We ran r²SCAN+SOC on MgHfNbC (space group P2/m) and found that its density of states within about 0.2 eV of the Fermi level is 0.610 states/eV per atom.

When Lu2RhCuGe4 (space group Amm2, orthorhombic) ([010] axis strained uniaxially by -1%) is calculated with DFT (PBEsol), the density of states within about 0.2 eV of the Fermi level is 0.290 states/eV per atom, the energy relative to the unstrained cell is 0.338 meV/atom and the uniaxial stress, positive in tension is -0.710 GPa.

We ran DFT (PBEsol) on YFeIrSi2 (space group I-4m2, tetragonal) (+2% equibiaxial strain in (001), other strain components zero) and found that its density of states within about 0.2 eV of the Fermi level is 0.441 states/eV per atom, its energy relative to the unstrained cell is 15.20 meV/atom and its mean in-plane stress, positive in tension is 7.626 GPa.

We ran MS-B86bl on Y3Ni2MnAl3 (space group P-62m, hexagonal) (under biaxial strain of -0.75% in the (0001) plane) and found that its density of states within about 0.2 eV of the Fermi level is 0.653 states/eV per atom, its spin polarisation near the Fermi level is 17.36 % and its largest spin moment on one atom is 3.038 μB.

We ran WC on hexagonal TaB2 (shear strain of +3.6% between the [0001] and [11-20] directions) and found that its density of states within about 0.2 eV of the Fermi level is 0.331 states/eV per atom and its mean Fermi velocity is 8.647 10⁵ m/s.

We ran DFT (PBEsol) on BaAuP (space group P-6m2, hexagonal) and found that its density of states within about 0.2 eV of the Fermi level is 0.157 states/eV per atom.

When Y2OsPt3Si4 (space group P-4m2) is calculated with r²SCAN-L, the density of states within about 0.2 eV of the Fermi level is 0.306 states/eV per atom.

We ran r²SCAN+rVV10 on NbSnPtS6 (space group P3m1, trigonal) (shear strain of +2.25% between the [1-100] and [11-20] directions) and found that its density of states within about 0.2 eV of the Fermi level is 0.256 states/eV per atom, its energy relative to the unstrained cell is 1.956 meV/atom and its shear stress is 1.368 GPa.

When LaPdPtGe2 (space group I-4m2, tetragonal) is calculated with AM05, the density of states within about 0.2 eV of the Fermi level is 0.618 states/eV per atom.

When Ni2Ge (space group P4/nmm, tetragonal) (under biaxial strain of -2% in the (001) plane) is calculated with DFT (PBEsol) (remark: doubtful: the average over energy may be far from the value at the Fermi level itself, and can even change the other way), the density of states within about 0.2 eV of the Fermi level is 0.273 states/eV per atom.

We ran HSE06 hybrid DFT on Sr2Pt3Ag4 (space group Fmmm, orthorhombic) and found that its density of states within about 0.2 eV of the Fermi level is 0.258 states/eV per atom.

When MoRh2Pt (space group Pmm2, orthorhombic) ([010] axis strained uniaxially by +1.5%) is calculated with TPSS, the density of states within about 0.2 eV of the Fermi level is 1.083 states/eV per atom and the mean Fermi velocity is 3.531 10⁵ m/s.